Simulation summary

Ti4Co2AlGa5 (I4mm)
functional: r2SCAN
DOS within ~0.4 eV of E_F: 0.615 states/eV per atom
spin polarization ratio near the Fermi energy: -7.09 %
frequency of the highest optical mode at Γ in the computed cell: 344.3 1/cm
maximum local spin moment: 0.736 Bohr magnetons
Ti2CoAl3–Ti2CoGa3 mixing energy (P4/mmm endmembers as reference): -14.14 meV atom⁻¹

HfNi2Si2 (Fmmm)
functional: LAK
DOS within ~0.4 eV of E_F: 0.529 states/eV per atom

WTiMo2Te8 (Pmm2), under 1.5 GPa pressure
functional: vdW-DF-cx
DOS within ~0.4 eV of E_F: 0.451 states/eV per atom

CdSnSe (P3m1)
functional: HSEsol
DOS within ~0.4 eV of E_F: 0.309 states/eV per atom

Hg4SiGe3Te4 (P3m1), -1.5% biaxial strain in the (0001) plane
functional: HSE06
DOS within ~0.4 eV of E_F: 0.140 states/eV per atom
mean biaxial stress (tension positive): -0.503 GPa

Ba3FeBi2O9 (P-3m1), strained +2.25% in shear between [11-20] and [1-100]
functional: r2SCAN+rVV10
DOS within ~0.4 eV of E_F: 0.083 states/eV per atom
spin polarization ratio near the Fermi energy: -21.58 %
maximum local spin moment: 3.859 Bohr magnetons

CaAuP (Amm2)
functional: PBEsol
DOS within ~0.4 eV of E_F: 0.254 states/eV per atom
frequency of the highest optical mode at Γ in the computed cell: 347.4 1/cm

TaNbWMo (I4/mmm)
functional: HSE06
DOS within ~0.4 eV of E_F: 0.628 states/eV per atom
frequency of the highest optical mode at Γ in the computed cell: 253.8 1/cm
Ta2WMo–Nb2WMo mixing energy (P4/mmm endmembers as reference): -0.641 meV atom⁻¹

ZrIr2Fe (P4/mmm)
functional: PBEsol
DOS within ~0.4 eV of E_F: 1.026 states/eV per atom
spin polarization ratio near the Fermi energy: -31.46 %
frequency of the highest optical mode at Γ in the computed cell: 243.7 1/cm
maximum local spin moment: 1.897 Bohr magnetons

ScCuAl2 (C2/m)
functional: optPBE-vdW
DOS within ~0.4 eV of E_F: 0.540 states/eV per atom

Ti2WNi (Immm)
functional: PBEsol
DOS within ~0.4 eV of E_F: 0.682 states/eV per atom

Zr3Ta6BC2 (C2/m)
functional: PBEsol
DOS within ~0.4 eV of E_F: 0.589 states/eV per atom
frequency of the highest optical mode at Γ in the computed cell: 744.0 1/cm
ZrTa2C–ZrTa2B mixing energy (Cmmm endmembers as reference): -6.000 meV atom⁻¹

NbMo7C4 (P3m1)
functional: PBEsol
DOS within ~0.4 eV of E_F: 0.448 states/eV per atom
G_Hill: 154.6 GPa
Hill Young's modulus E_H: 392.2 GPa
frequency of the highest optical mode at Γ in the computed cell: 683.2 1/cm
Mo2C–Nb2C mixing energy (P-3m1 endmembers as reference): -18.84 meV atom⁻¹
polycrystalline Poisson's ratio ν (Hill average): 0.269

Mg3Hf3Cu3Zn2In (Imm2)
functional: r2SCAN
DOS within ~0.4 eV of E_F: 0.343 states/eV per atom
MgHfCuZn–MgHfCuIn mixing energy (F-43m endmembers as reference): -1.142 meV atom⁻¹

ZrIn3 (Fmmm)
functional: rev-vdW-DF2
DOS within ~0.4 eV of E_F: 0.402 states/eV per atom

Zr4Al7B (P-6m2)
functional: PBEsol
DOS within ~0.4 eV of E_F: 0.354 states/eV per atom
G_Hill: 64.02 GPa
Hill Young's modulus E_H: 161.9 GPa
frequency of the highest optical mode at Γ in the computed cell: 476.6 1/cm
polycrystalline Poisson's ratio ν (Hill average): 0.265
isotropic aggregate V_P: 6.577 km s⁻¹